With r²SCAN, we obtain for BaIrO4 [P-1, #2] an energy of formation of -1.6 eV/atom. Calculations on the Zr8O2N7 (0001) surface [R-3m, #166] with r²SCAN yield a surface energy of 0.1 J/m2.